Simulation summary

With HSE06 hybrid DFT, we obtain for Y₄Sb₃Bi (space group Pm3̄m, no. 221) (remark: doubtful: it includes the strain energy of another functional's geometry) a ΔH_f of -1.34 eV/atom.
Calculations on Au₅Cu₂ (space group C2/c, no. 15) with r2SCAN+SOC (remark: doubtful: it includes the strain energy of another functional's geometry) yield a ΔH_f of -0.02 eV/atom.
Calculations on Cu3NiTe4 (space group P-43m) with HSE06 hybrid DFT yield a ΔH_f of -0.04 eV/atom.
With BEEF-vdW, we obtain for HfAu₂Al (space group P6₃/mmc, no. 194) (remark: doubtful: it includes the strain energy of another functional's geometry) a ΔH_f of -0.37 eV/atom.